Formula  System  Theory  Remark  d_min(W-O) at the W solute [angstrom]  d_min(W-Ni) at the W solute [angstrom]  d_min(W-Al) at the W solute [angstrom]  Bader partial charge of the W impurity atom [e]  Hirshfeld spin moment of the W solute [μB]  V_Vor(W solute) [Å^3]
W-for-Ni substitution at the coincidence-site-lattice interface of NiAl(110) with O-terminated α-quartz SiO2(0001)  preferred site, area per solute 1.74 nm², surface cell ratio 15:8, relative rotation 30°, residual SiO2 strain 2.9% / 0.8%  r2SCAN  an idealized interface, with no sites tried inside the SiO2; the partner has distorted  2.11  2.39  2.58  -0.89  0.00  13.4